Computed values

Compound; Symmetry; Case; Method; Mean outward relaxation of the nearest neighbours around the defect [Å]; Maximum atomic displacement in the host lattice [Å]
WMoN2; No. 156; neutral vacant N site (Va_N) (site 1 of 4), simulation box of 32 atoms; DFT-PBE; -0.027; 0.033
CaHfO2F2; No. 160; neutral vacant Hf site (Va_Hf), simulation box of 24 atoms; DFT (LDA); 0.153; 0.507
Co4GeSi3; No. 146; neutral Ge-on-Si antisite defect (Ge_Si), simulation box of 32 atoms; DFT (r2SCAN); 0.025; 0.040
silver subfluoride (Ag2F); No. 164; neutral vacant Ag site (Va_Ag), simulation box of 27 atoms; DFT (r2SCAN); 0.059; 0.075
MgZnO2; No. 166; neutral vacant Mg site (Va_Mg), simulation box of 28 atoms; DFT-PBE; 0.188; 0.191
InGaAl4As6; P2; neutral As vacancy (next to 2 Al, 1 Ga and 1 In), 24-atom cell; DFT (r2SCAN); -0.154; 0.956
GaAlO3; No. 155; neutral vacant Ga site (Va_Ga), simulation box of 40 atoms; DFT-PBEsol; 0.141; 0.329
Mo2S2SeTe; P3m1; neutral Te vacancy, 24-atom cell; r2SCAN+D3(BJ); -0.058; 0.084
GaAlSb2; No. 12; neutral vacant Al site (Va_Al), simulation box of 32 atoms; DFT (r2SCAN); -0.005; 0.346
ZrTi3O8; No. 8; neutral vacant Ti site (Va_Ti) (site 3 of 3), simulation box of 36 atoms; DFT-PBEsol; 0.137; 0.587
YSc4Al2N7; No. 8; neutral vacant Sc site (Va_Sc) (site 4 of 4), simulation box of 42 atoms; DFT (r2SCAN); 0.164; 0.744
Li7Sn2; Cmmm; neutral Li-on-Sn antisite (next to 13 Li and 1 Sn), 36-atom cell; DFT-PBEsol; 0.072; 0.135
H4Pb2CuO4Cl2; No. 99; neutral vacant Cl site (Va_Cl) (4-fold site), simulation box of 26 atoms; DFT-PBEsol; -0.037; 0.111
Bi2Sb2Te5Se; P1; neutral Sb vacancy (site 2 of 2), 30-atom cell; DFT-PBE; 0.099; 0.611
Cd5ZnO6; P-3m1; neutral Zn-on-Cd antisite (site 2 of 3), 36-atom cell; DFT-PBEsol; -0.136; 0.137
Sn2Ge5Si; No. 160; neutral Ge-on-Sn antisite defect (Ge_Sn) (next to 1 Ge and 3 Sn), simulation box of 32 atoms; DFT-PBEsol; -0.127; 0.162
RuSeTe; No. 31; neutral Ru-on-Se antisite defect (Ru_Se), simulation box of 24 atoms; DFT-PBE; -0.084; 0.114
Zr3SiO8; No. 65; neutral vacant Zr site (Va_Zr) (site 1 of 2), simulation box of 24 atoms; DFT (r2SCAN); 0.135; 0.237
rhombohedral BN; -; neutral vacant B site (Va_B), simulation box of 50 atoms; r2SCAN+rVV10; 0.067; 0.069
Hf4ZrN5; No. 166; neutral vacant Hf site (Va_Hf) (site 1 of 2), simulation box of 40 atoms; DFT-PBEsol; 0.094; 0.096
galena (PbS); -; neutral vacant S site (Va_S), simulation box of 32 atoms; DFT-PBEsol; -0.064; 0.064
CsFeS2; No. 44; neutral vacant Fe site (Va_Fe), simulation box of 32 atoms; DFT (r2SCAN); -0.049; 0.184
Sn3GeO8; Cmmm; neutral Ge-on-Sn antisite (site 1 of 2), 48-atom cell; DFT-PBEsol; -0.117; 0.122
In3Al2P4As; No. 8; neutral vacant P site (Va_P) (site 2 of 4), simulation box of 30 atoms; DFT (r2SCAN); -0.255; 0.533
PtCuAsS2; No. 36; neutral vacant S site (Va_S) (next to 1 As, 2 Cu and 1 Pt), simulation box of 30 atoms; DFT (r2SCAN); 0.145; 0.429
Cd3SeTe2; Pm; neutral Cd vacancy (site 6 of 6), 24-atom cell; DFT-PBEsol; -0.188; 0.294
InGa2AsSb2; No. 156; neutral As-on-Ga antisite defect (As_Ga) (next to 4 Sb), simulation box of 24 atoms; DFT-PBEsol; 0.098; 0.120
MgCdZnO3; No. 11; neutral Zn-on-Mg antisite defect (Zn_Mg), simulation box of 24 atoms; DFT (r2SCAN); 0.025; 0.052
Pb2AlTaO6; No. 123; neutral Ta-on-Pb antisite defect (Ta_Pb), simulation box of 30 atoms; DFT-PBE; -0.027; 0.452
SnC; R3m; neutral Sn vacancy (site 4 of 4), 32-atom cell; DFT-PBEsol; 0.080; 0.340
GeSiN2O; No. 8; neutral vacant N site (Va_N) (next to 2 Ge and 1 Si), simulation box of 30 atoms; DFT (LDA); -0.112; 0.260
SnSi3Ge4; No. 215; neutral vacant Sn site (Va_Sn), simulation box of 32 atoms; DFT (r2SCAN); -0.261; 0.261